Simulation summary

| Crystal | Case | Method | Remark | Result |
|---|---|---|---|---|
| bare MgO (100) substrate | Si atom (bonded to 3 H and N, and to O of the surface) of intact adsorbed SiH3(NMe2), at a coverage of 0.71/nm² | PBEsol ΔSCF on r2SCAN+rVV10 geometries | not checked against measurements | core-level Si 2p3/2 binding-energy shift (relative to Si bonded to 3 H and N in gaseous SiH3(NMe2)) -1.42 eV |
| hydrogen-passivated Ge(100)-2×1 surface with a single H on every dimer atom | Si atom (in SiH3; bonded to 3 H, and to Ge of the surface) of the adsorbed product of the step Ge-H* + SiH3(NiPr2) → Ge-SiH3* + HNiPr2, at a coverage of 0.78/nm² | r2SCAN ΔSCF on r2SCAN+rVV10 geometries | not checked against measurements; the product may have lower forms | ΔBE(Si 2p3/2) vs. Si bonded to 3 H and N in SiH3(NiPr2)(g) -1.66 eV; ΔEIS(Si 2p3/2) vs. Si bonded to 3 H and N in gaseous SiH3(NiPr2) 0.52 eV; ΔBE_final(Si 2p3/2) vs. gas-phase SiH3(NiPr2), Si with 3 H and N neighbours -2.18 eV |
| bare Pt(111) | Si atom (in C3H9Si; bonded to 3 C, and to Pt of the surface) of the adsorbed product of the step SiHMe3 → SiMe3* + H*, coverage 0.94 per nm² | PBEsol ΔSCF on r2SCAN+rVV10 geometries | not checked against measurements; the program warned about the relaxation's electronic state; the product may have lower forms | core-level Si 2p3/2 binding-energy shift (relative to Si bonded to H and 3 C in gaseous SiHMe3, after adding the adsorbate-free surface's work function) -1.11 eV |
| non-crystalline Al2O3 carrying 7.2 OH per nm² of surface | Si atom (bonded to 4 O) of intact adsorbed Si(OEt)4, at a coverage of 0.45/nm² | r2SCAN ΔSCF on r2SCAN+rVV10 geometries | not checked against measurements; one small patch, and a learned potential made the glass; the surface is metastable, as it has a lower form | core-level Si 2p3/2 binding-energy shift (relative to Si bonded to 4 O in gaseous Si(OEt)4) 0.80 eV; initial-state part of the Si 2p3/2 shift (relative to Si bonded to 4 O in gaseous Si(OEt)4) 1.54 eV; final-state (screening) part of the Si 2p3/2 shift (relative to Si bonded to 4 O in gaseous Si(OEt)4) -0.74 eV |
| hydroxyl-covered m-HfO2(-111) with terminal OH at 2.3/nm², bridging OH at 2.3/nm² and H2O at 2.3/nm² | Si atom (in C4H13N2Si; bonded to H and 2 N, and to O of the surface) of the adsorbed product of the step O-H* + SiH(NMe2)3 → O-SiH(NMe2)2* + HNMe2, at a coverage of 0.76/nm² | HSE06 ΔSCF on r2SCAN+rVV10 geometries | not checked against measurements; the product may have lower forms | Si 2p3/2 BE shift relative to Si bonded to H and 3 N in gaseous SiH(NMe2)3 -0.17 eV |
| bare Ta(110) slab | Si atom (bonded to 4 Ta of the surface) of reacted Si2Cl6 (split into ClSi (on Ta), 5 × Cl (on Ta) and Si (on Ta)), at a coverage of 0.81/nm² | RPBE ΔSCF on r2SCAN+rVV10 geometries | not checked against measurements; other products may be lower | work-function-corrected Si 2p3/2 BE shift (adsorbate-free surface Φ added) relative to Si bonded to 3 Cl and Si in gas-phase Si2Cl6 -6.38 eV |
| pristine CoSi2(111) terminated by a complete Si–Co–Si triple layer | Si atom (bonded to 4 I, and to Si of the surface) of intact adsorbed SiI4, at a coverage of 0.91/nm² | RPBE ΔSCF on r2SCAN+rVV10 geometries | not checked against measurements; at best metastable, as a reacted form is lower | XPS chemical shift of Si 2p3/2 vs. Si bonded to 4 I in SiI4(g) (adsorbate-free surface work function added) -2.62 eV |
| bare Rh(111) | Si atom (in SiH; bonded to H, and to 3 Rh of the surface) of reacted SiH2 (split into SiH (on Rh) and H (on Rh)), coverage 1.01 per nm² | RPBE ΔSCF on r2SCAN+rVV10 geometries | not checked against measurements; other products may be lower | XPS chemical shift of Si 2p3/2 vs. Si bonded to 2 H in SiH2(g) (adsorbate-free surface work function added) -4.23 eV |
| α-cristobalite SiO2(101) with OSiMe3 and OH coverages of 2.4 and 2.4 nm⁻² | Si atom (bonded to 2 Cl, and to O of the surface) of intact adsorbed SiCl2, at a coverage of 0.61/nm² | r2SCAN ΔSCF on r2SCAN+rVV10 geometries | not checked against measurements; one of several forms of this termination; at best metastable, as a reacted form is lower | silicon 2p3/2 core-electron binding energy shift (ΔCEBE) from Si bonded to 2 Cl in gaseous SiCl2 -2.25 eV; Si 2p3/2 BE shift, initial-state part (reference: Si bonded to 2 Cl in gas-phase SiCl2) -1.12 eV; final-state contribution to the Si 2p3/2 core-level shift relative to Si bonded to 2 Cl in gas-phase SiCl2 -1.13 eV |
| bare Pnma-NiSi(010) (shortest cell edge along b) | Si atom (bonded to 2 Cl, and to 2 Si of the surface) of intact adsorbed SiCl2, at a coverage of 0.89/nm² | PBEsol ΔSCF on r2SCAN+rVV10 geometries | not checked against measurements; the thin slab distorts; the surface is metastable, as it has a lower form; at best metastable, as a reacted form is lower | XPS chemical shift of Si 2p3/2 vs. Si bonded to 2 Cl in SiCl2(g) (adsorbate-free surface work function added) -3.74 eV |
| bare TiN(100) | Si atom (bonded to 4 Br, and to N of the surface) of intact adsorbed SiBr4, coverage 0.86 per nm² | PBEsol ΔSCF on r2SCAN+rVV10 geometries | not checked against measurements; partly dissociated, with a bond stretched by over 18%; at best metastable, as a reacted form is lower | XPS chemical shift of Si 2p3/2 vs. Si bonded to 4 Br in SiBr4(g) (adsorbate-free surface work function added) -5.64 eV |
| bare Ir(111) slab | Si atom (in SiH; bonded to H, and to 3 Ir of the surface) of the adsorbed product of the step SiH3* → SiH2* + H* (earlier: SiH4 dissociates at its bond to H), at a coverage of 0.98/nm² | RPBE ΔSCF on r2SCAN+rVV10 geometries | not checked against measurements; one H had left the Si atom beforehand, which the equation doesn't show; the product may have lower forms | XPS chemical shift of Si 2p3/2 vs. Si bonded to 4 H in SiH4(g) (adsorbate-free surface work function added) -2.11 eV |
| Si0.5Ge0.5(100) with every Si–Ge dimer saturated by OH (on Si) and H (on Ge), adjacent dimers in a row oppositely oriented | Si atom (in SiH3; bonded to 3 H, and to Si of the surface) of reacted Si2H6 (split into SiH3 (on Si) and H4OSi (with OH from the slab, with no bond to the surface)), at a coverage of 0.82/nm² | HSE06 ΔSCF on r2SCAN+rVV10 geometries | not checked against measurements; one random arrangement of the alloy; other products may be lower | Si 2p3/2 binding energy shift relative to Si bonded to 3 H and Si in gas-phase Si2H6 -2.06 eV |
| bare W(110) slab | Si atom (bonded to H, and to 3 W of the surface) of intact adsorbed Si2H6, at a coverage of 0.88/nm² | r2SCAN ΔSCF on r2SCAN+rVV10 geometries | not checked against measurements; partly dissociated, with a bond stretched by over 18%; at best metastable, as a reacted form is lower | work-function-corrected Si 2p3/2 BE shift (adsorbate-free surface Φ added) relative to Si bonded to 3 H and Si in gas-phase Si2H6 -1.70 eV; ΔBE_initial(Si 2p3/2) vs Si bonded to 3 H and Si in gas-phase Si2H6 (adsorbate-free surface WF added) 1.47 eV; final-state part of ΔBE(Si 2p3/2) vs. Si bonded to 3 H and Si in Si2H6(g) (work function Φ of the adsorbate-free surface added) -3.17 eV |
| bare anatase TiO2(101) | Si atom (in Cl2HSi; bonded to H and 2 Cl, and to O of the surface) of reacted SiHCl3 (split into Cl2HSi (on O and Ti) and Cl (on Ti)), coverage 0.86 per nm² | r2SCAN ΔSCF on r2SCAN+rVV10 geometries | not checked against measurements; other products may be lower | Si 2p3/2 core-level shift relative to Si bonded to H and 3 Cl in gas-phase SiHCl3 -1.35 eV; initial-state effect on the silicon 2p3/2 binding-energy shift with respect to Si bound to H and 3 Cl in gas-phase SiHCl3 -0.08 eV; final-state component of the Si 2p3/2 core-level shift (CLS) vs. Si bonded to H and 3 Cl in gas-phase SiHCl3 -1.27 eV |